First-principles data

- B4Al2PSb5 (space group P3m1): PET-OMat-S (machine-learned potential) lowest optical-branch frequency at the BZ center (negative for an imaginary mode) 38.95 cm-1
- Ru4CrTa3 (space group Im-3m): r2SCAN lowest optical-branch frequency at the BZ center (negative for an imaginary mode) 82.71 cm-1
- Pt3W (space group Pm-3m): N12 lowest optical-branch frequency at the BZ center (negative for an imaginary mode) 97.52 cm-1
- Al2CuAg (space group Cm): SevenNet-0 (machine-learned potential) lowest optical-branch frequency at the BZ center (negative for an imaginary mode) 89.71 cm-1
- ScLuTe2BrCl (space group Pmm2), +3% (001) biaxial strain, out-of-plane dimension fixed: r2SCAN+D3(BJ) lowest optical-branch frequency at the BZ center (negative for an imaginary mode) 52.38 cm-1
- Sr3Zn3BiAs2H3 (space group R3): PET-OMat-S (machine-learned potential) lowest optical-branch frequency at the BZ center (negative for an imaginary mode) 58.61 cm-1
- Ga2CuLiSe4 (space group I-42m), uniaxially strained by -0.5% along [100]: r2SCAN lowest optical-branch frequency at the BZ center (negative for an imaginary mode) 70.88 cm-1
- CdSr2O3 (space group Immm): MACE-MPA-0 (machine-learned potential) lowest optical-branch frequency at the BZ center (negative for an imaginary mode) 88.49 cm-1
- C2Si3 (space group Cm): PET-OMat-S (machine-learned potential) lowest optical-branch frequency at the BZ center (negative for an imaginary mode) 145.6 cm-1
- SrO4Br2 (space group Ccce): MACE-MPA-0+D3(BJ) (machine-learned potential) lowest optical-branch frequency at the BZ center (negative for an imaginary mode) 69.92 cm-1
- GeSe2 (space group I-42d), -3% isotropic strain within the (110) plane: r2SCAN lowest optical-branch frequency at the BZ center (negative for an imaginary mode) 57.27 cm-1, mean high-frequency relative permittivity 6.688, n_avg (long-wavelength limit, mean over directions) 2.586 [experimental value: unstrained GeSe2 (phase not stated): refractive index = 2.83 (at 589 nm, middle principal value)]
- HgO (space group P3_221): r2SCAN+D3(BJ) lowest optical-branch frequency at the BZ center (negative for an imaginary mode) 39.79 cm-1, basal-plane (⊥ c) lattice thermal conductivity at T = 300 K 1.527 W m-1 K-1
- La2PtCuZn4 (space group Amm2): PBEsol lowest optical-branch frequency at the BZ center (negative for an imaginary mode) 65.36 cm-1, e-ph coupling constant 0.448, electron mean free path λ (300 K) 4.845 nm
- Al4N3P (space group Pmm2): r2SCAN lowest optical-branch frequency at the BZ center (negative for an imaginary mode) 178.4 cm-1
- Al4CuCo3 (space group P4/mmm): HSE06 lowest optical-branch frequency at the BZ center (negative for an imaginary mode) 116.6 cm-1
- Mg2SrH6 (space group P-31m): vdW-DF-C09 lowest optical-branch frequency at the BZ center (negative for an imaginary mode) 71.79 cm-1
- MgMoN2 (space group P63/mmc), +3% biaxial strain in the (10-10) plane: PBEsol lowest optical-branch frequency at the BZ center (negative for an imaginary mode) 103.7 cm-1, mean high-frequency relative permittivity 11.68, n_avg (long-wavelength limit, mean over directions) 3.417
- hcp Ni (space group P63/mmc), +3% shear strain between [1-100] and [11-20]: CHGNet 0.3.0 (machine-learned potential) lowest optical-branch frequency at the BZ center (negative for an imaginary mode) 149.3 cm-1
- CaSiAs2 (space group I-42d): PET-OMAD-S (machine-learned potential) lowest optical-branch frequency at the BZ center (negative for an imaginary mode) 41.78 cm-1
- InZn2Nb3 (space group P4/mmm): MACE-MPA-0 (machine-learned potential) lowest optical-branch frequency at the BZ center (negative for an imaginary mode) 76.34 cm-1
- PbGe8Si3 (space group P3m1), sheared by +1.5% between the [1-100] and [11-20] axes: r2SCAN lowest optical-branch frequency at the BZ center (negative for an imaginary mode) 33.57 cm-1
- Al3Ga4NSb6 (space group R3m): PET-MAD-S 1.6 (machine-learned potential) lowest optical-branch frequency at the BZ center (negative for an imaginary mode) -167.2 cm-1
- SnNa2BaS2Se2 (space group C2): PBEsol lowest optical-branch frequency at the BZ center (negative for an imaginary mode) 48.89 cm-1
- CaO2 (space group Pa-3): r2SCAN+D3(BJ) lowest optical-branch frequency at the BZ center (negative for an imaginary mode) 118.9 cm-1, mean high-frequency relative permittivity 3.031, n_avg (long-wavelength limit, mean over directions) 1.741, birefringence Δn (ne − no) 0.000 [experimental value: CaO2 (tetragonal, I4/mmm): refractive index = 1.895 (at 589 nm)]
- wurtzite MgTe, -1.5% isotropic strain within the (0001) plane: PET-OMAD-S+D3(BJ) (machine-learned potential) lowest optical-branch frequency at the BZ center (negative for an imaginary mode) 27.15 cm-1, isotropic average of the lattice thermal conductivity tensor at 300 K 5.551 W m-1 K-1, basal-plane (⊥ c) lattice thermal conductivity at T = 300 K 5.140 W m-1 K-1, κph ∥ c at 300 K 6.373 W m-1 K-1, average lattice thermal conductivity of the isotopically pure crystal at 300 K 5.720 W m-1 K-1
- Fe2Pt5Ni (space group I4/mmm): r2SCAN lowest optical-branch frequency at the BZ center (negative for an imaginary mode) 58.79 cm-1
- BiNaSe2 (space group R-3m): r2SCAN lowest optical-branch frequency at the BZ center (negative for an imaginary mode) 65.79 cm-1, mean high-frequency relative permittivity 9.198, n_avg (long-wavelength limit, mean over directions) 3.033
- Al3Fe4 (space group I4/mmm), uniaxially strained by +1.5% along [001]: MEAM (force field) lowest optical-branch frequency at the BZ center (negative for an imaginary mode) 100.4 cm-1
- BeHg2MgTe4 (space group I-4): PBEsol lowest optical-branch frequency at the BZ center (negative for an imaginary mode) 28.52 cm-1
- InGeGaTe3 (space group I4mm): PET-OMat-S (machine-learned potential) lowest optical-branch frequency at the BZ center (negative for an imaginary mode) -61.14 cm-1
- Ga2Zn2YSr (space group P-3m1): HSE06 lowest optical-branch frequency at the BZ center (negative for an imaginary mode) 84.21 cm-1
- scheelite-type W2BiNaO8 (space group I-4): r2SCAN lowest optical-branch frequency at the BZ center (negative for an imaginary mode) 63.25 cm-1, mean high-frequency relative permittivity 4.460, n_avg (long-wavelength limit, mean over directions) 2.112, birefringence Δn (ne − no) -0.061